First-principles data

According to r2SCAN, ordered InTe0.5Se0.5 (Fmmm, no. 69) (biaxially strained by -2.25% in the (010) plane, cell otherwise fixed) has a mean distance to the nearest neighbour of 2.872 Å, a shortest distance from Se to its first shell of neighbours of 2.619 Å and a longest distance from Se to its first shell of neighbours of 2.619 Å.